{"formula": "monoclinic BaInTaO5", "sg": "C2/c, #15", "xc": "DFT-PBEsol", "theoretical largest gap near EF [eV]": 2.655, "theoretical energy separation between the highest filled and lowest empty states [eV]": 2.655}
{"formula": "monoclinic ordered In0.625Al0.375As0.25Sb0.75", "sg": "Pm, #6", "case": "substitutional selenium impurity at the arsenic site (SeAs) (next to 3 Al and 1 In), 1 out of 4", "xc": "DFT (r2SCAN)", "theoretical largest gap near EF [eV]": 0.209, "theoretical energy separation between the highest filled and lowest empty states [eV]": 0.000}
{"formula": "Ga5AlAs4Sb2", "sg": "Pmm2", "xc": "TASK", "theoretical largest gap near EF [eV]": 1.141, "theoretical energy separation between the highest filled and lowest empty states [eV]": 1.141}
{"formula": "trigonal RbNaPtF6", "sg": "P312, #149", "xc": "hybrid DFT (HSE06)", "theoretical largest gap near EF [eV]": 5.008, "theoretical energy separation between the highest filled and lowest empty states [eV]": 5.008}